First-principles data

According to PBE+D3(BJ), As substituting for Se (next to 3 Sn) in NbSn2S4Se2 (P3m1) (1 in 8) has an average DOS within approximately ±0.4 eV of the Fermi level of 0.297 states/eV per atom.
According to PBE+D3(BJ), monoclinic HfTiS2Se2 (No. 6) (remark: doubtful) has an average DOS within approximately ±0.4 eV of the Fermi level of 0.196 states/eV per atom.
At the PBE level, orthorhombic TaNbW2Se8 (No. 25) shows an average DOS within approximately ±0.4 eV of the Fermi level of 0.379 states/eV per atom.
At the rSCAN level, the Cl(Se) defect (next to 3 Ta) in trigonal TaSnS2Se2 (No. 156) (Cl doping level: 25%) shows an average DOS within approximately ±0.4 eV of the Fermi level of 0.324 states/eV per atom.
At the PBEsol level, hexagonal Sr3CrN3 (No. 176) shows an average DOS within approximately ±0.4 eV of the Fermi level of 0.294 states/eV per atom.
According to r2SCAN, the neutral V(Ni) defect in CrB-type NiB (24 atoms per supercell) has an average DOS within approximately ±0.4 eV of the Fermi level of 0.299 states/eV per atom.
At the r2SCAN level, the neutral V(Ca) defect (next to 12 Al and 4 Cu) in tetragonal Ca2CuAl7 (No. 99) (40 atoms per supercell) shows an average DOS within approximately ±0.4 eV of the Fermi level of 0.276 states/eV per atom.
According to LDA, the S(N) defect (site 3 of 5) in orthorhombic W4MoN5 (No. 38) (S doping level: 10%) has an average DOS within approximately ±0.4 eV of the Fermi level of 0.480 states/eV per atom.
At the PBEsol level, Br substituting for Te in NiAs-type CrTe (P63/mmc) (16.7% Br) shows an average DOS within approximately ±0.4 eV of the Fermi level of 0.648 states/eV per atom, a spin polarisation in the vicinity of the Fermi level of 36.15 %, a total magnetic moment per cell of 22.46 μ_B and a max. atomic spin moment m_s of 3.427 μ_B.
According to r2SCAN, the Ge(Ga) defect in hexagonal Hf5Ga3 (No. 193) (Ge doping level: 16.7%) has an average DOS within approximately ±0.4 eV of the Fermi level of 0.563 states/eV per atom.
At the PBE level, a neutral O interstitial in WTiSi2 (Imm2) (32-atom cell) shows an average DOS within approximately ±0.4 eV of the Fermi level of 0.495 states/eV per atom.
According to r2SCAN+rVV10, the neutral Se(Sn) defect in trigonal TaSnSe4 (No. 164) (24 atoms per supercell) has an average DOS within approximately ±0.4 eV of the Fermi level of 0.295 states/eV per atom.
At the LAK level, BaIn4Si3 (P4/mmm) shows an average DOS within approximately ±0.4 eV of the Fermi level of 0.416 states/eV per atom.
At the PBE level, trigonal Ti4Al2CN (No. 164) shows an average DOS within approximately ±0.4 eV of the Fermi level of 0.441 states/eV per atom.
At the RPBE level, the neutral V(Ir) defect in orthorhombic SrIrO3 (No. 63) (30 atoms per supercell) shows an average DOS within approximately ±0.4 eV of the Fermi level of 0.681 states/eV per atom.
According to optB88-vdW, the Ge(As) defect in tetragonal La6GaAs (No. 123) (on 1 of 4 sublattice sites) has an average DOS within approximately ±0.4 eV of the Fermi level of 1.177 states/eV per atom.
At the PBEsol level, the Ta(Nb) defect in δ′-NbN (No. 194) (Ta doping level: 25%) shows an average DOS within approximately ±0.4 eV of the Fermi level of 0.200 states/eV per atom.
According to LAK, cubic perovskite ScRh3B has an average DOS within approximately ±0.4 eV of the Fermi level of 0.521 states/eV per atom.
At the r2SCAN level, YCoGa5 (P4/mmm) shows an average DOS within approximately ±0.4 eV of the Fermi level of 0.311 states/eV per atom.
According to LDA, tetragonal Mg2SnCdSe4 (No. 123) has an average DOS within approximately ±0.4 eV of the Fermi level of 0.078 states/eV per atom.
At the rVV10 level, Cu3Co3S4Se2 (P3m1) shows an average DOS within approximately ±0.4 eV of the Fermi level of 0.722 states/eV per atom, a spin polarisation in the vicinity of the Fermi level of -6.81 % and a max. atomic spin moment m_s of 0.646 μ_B.
According to SCAN, monoclinic In2Ga2AsSc3N8 (No. 6) has an average DOS within approximately ±0.4 eV of the Fermi level of 0.042 states/eV per atom.
At the PBEsol level, bunsenite (NiO) (remark: doubtful) shows an average DOS within approximately ±0.4 eV of the Fermi level of 0.961 states/eV per atom.
At the PW91 level, orthorhombic SnGe3 (No. 42) shows an average DOS within approximately ±0.4 eV of the Fermi level of 0.117 states/eV per atom.